First-principles data

Formula; Space group; System; Functional; Remark; Result
C₁₅H₁₂Br₂N₂O₃; Cc; O-site F (FO), on the 4a site, fractional coordinates 0.22, 0.09, 0.71; HSE06; -; "donor level (0/+1) above Ev 1.70 eV; donor level (0/+1) below Ec 1.49 eV"
zinc-blende SiGe; F-43m; B on Ge's site next to a vacancy of Si, an ordered alloy; HSE06; at or just beyond a band edge in HSE06; "triple acceptor level (-3/-2) above Ev 1.10 eV; triple acceptor level (-3/-2) below Ec 0.00 eV"